DFT results

Within LAK ΔSCF on r²SCAN geometries, the nearest metal to an H on metal at interstitial H (charge -1) in amorphous InGaZnO4 (cooled at 3 K/ps) (remark: not checked against measurements; a learned potential made the glass; most sites include a lasting rearrangement of the glass; most sites probably have a lower form) is found to have a 1σ width of the In 3d core-level shift (CLS) distribution for the 8 sites where that species is In of 0.30 eV.